[LAK on r2SCAN geometries] amorphous oxide with a metal composition of In:Ga:Zn = 3:2:1, O atom (bonded to 2 In and 1 Ga at 1.82 to 2.20 Å), quenched structure 5, no defects (remark: such values missed their lab check; a learned potential made the glass; the sign means little, as η is near 1): ¹⁷O quadrupolar coupling constant C_Q = 3.92 MHz
[r2SCAN on HSE06 geometries] monoclinic HfO₂ [P2₁/c, #14], Si-on-Hf substitution next to a S-on-O substitution (Si_Hf–S_O), q = +1, S = 1/2, 4-fold coordinated O site with a mean Hf–O distance of 2.20 Å, approximate C1 symmetry (remark: this charge is never the stable one): total spin population on the Hf atoms = 0.03 electrons, total spin population on the O atoms = 0.50 electrons, total spin population on the S atoms = 0.47 electrons, total spin population on the Si atoms = -0.01 electrons
[optB88-vdW//rev-vdW-DF2] the reaction HCHO* → HCO* + H* on Ir(111) precovered with 2.5 Me-amd per nm², 1.61 nm² cell, Me-amd: N,N'-dimethylacetamidinate (remark: the same calculation in rev-vdW-DF2 missed its lab check on clean surfaces' barriers; the clean surface's value is doubtful; the clean surface's cell may differ in width): change in transition-state energy from the clean surface, with both energies relative to the gas = -0.12 eV
[rev-vdW-DF2] 2×1-reconstructed (100) face of silicon with one hydrogen atom chemisorbed on every dimer atom, band of the antisymmetric stretch of H bonded to two B (the higher in wavenumber of 2 such; one mode per cell) at the reacting site after the step Si-H* + B2H6 → Si-B2H5* + H2, simulation cell of 1.2 nm² (remark: the product may have lower forms): harmonic vibrational wavenumber ν̃ = 1763 cm^-1
[LAK on r2SCAN geometries] amorphous Ga-Zn-O with Ga:Zn = 1:1, O atom (bonded to 2 Ga and 2 Zn; 3.29 Å from the defect) at interstitial H (charge -1; as a hydroxyl; nearest metals Zn at 2.2 Å, Zn at 2.5 Å, Ga at 2.7 Å, Ga at 2.8 Å and Ga at 3.0 Å) (remark: such values missed their lab check; a learned potential made the glass; metals trap two of the electrons; the sign means little, as η is near 1): ¹⁷O quadrupolar coupling constant C_Q = -2.80 MHz
[ωB97M-V//ωB97X-D3(BJ)] the gas-phase silylation WH2Cp2 + SiHCl3 → WH(SiCl3)Cp2 + H2: quantum tunnelling correction factor at 100 °C from the Eckart model for the highest transition state = 1.2, quantum tunnelling correction factor at 200 °C from the Eckart model for the highest transition state = 1.1, quantum tunnelling correction factor at 300 °C from the Eckart model for the highest transition state = 1.1, quantum tunnelling correction factor at 400 °C from the Eckart model for the highest transition state = 1
[r2SCAN+rVV10//rev-vdW-DF2] the reaction PH3* → PH2* + H* on Mo/Si-terminated tetragonal MoSi2(110) (remark: the same calculation in rev-vdW-DF2 missed its lab check): activation energy from the adsorbed reactant = 0.86 eV, transition-state energy referenced to the vapour-phase reactant = -0.77 eV
[r2SCAN meta-GGA] extra oxygen atom in an interstitial position near the boundary between Al₂O₃ (amorphous) and In₂O₃(001) (bixbyite), 2.7 Å into the amorphous Al2O3 from interface 2, bonded to 1 Al + 1 In + 1 O at charge +2, bonded to 2 Al + 2 In at charge -2, Fermi level at the VBM of bixbyite In2O3, against O2 molecules (remark: one site in one model; not checked against measurements): ΔE_f, charge state 0 = 0.76 eV
[rev-vdW-DF2] hydroxylated (101) face of α-cristobalite SiO₂ with 4.9 OH nm⁻² present as single silanols, band of the O-H stretch of weakly hydrogen-bonded OH bonded to Si (the lower in wavenumber of 2 such; one mode per cell) at the reacting site after the step O-H* + HfCp2Me2 → O-Hf(C5H5)2Me* + CH4, simulation cell of 1.6 nm² (remark: not checked against measurements; the product may have lower forms): surface-normal component of the infrared intensity per cell = 170 km/mol
[r2SCAN meta-GGA] amorphous In-Ga-O with In:Ga = 3:1, O atom (bonded to 2 In and 2 Ga; 3.97 Å from the defect) at an O vacancy (charge +2; the missing O was bonded to 3 In and 1 Ga; nearest metals In at 1.9 Å, In at 2.2 Å, Ga at 2.4 Å, In at 2.6 Å and In at 3.3 Å) (remark: such values missed their lab check; a learned potential made the glass): ¹⁷O quadrupolar coupling constant C_Q = 2.83 MHz, η (EFG) = 0.52
[HSE06 hybrid DFT] hexagonal La₂O₃, Y-on-La substitution next to a N-on-O substitution (Y_La–N_O), charge 0, spin 1/2, on the O site with 6 La at a mean 2.73 Å, about Cs symmetry, nucleus: N with 1 Y at 2.69 Å, 5 La at 2.71 to 2.87 Å and 2 O at 3.05 Å, part of the defect and with the most spin: local p-channel spin population (PAW-sphere projection) = 0.529 electrons
[RPBE on r2SCAN geometries] V substituted at the Pd position in non-crystalline Pd₈₀Si₂₀, arithmetic mean over sites (remark: not checked against measurements; a learned potential made the glass; some hops differ from the host atom's; sites were chosen for an easy hop of the host's atom): binding energy to a neighboring Pd vacancy (positive = attractive) = -0.14 eV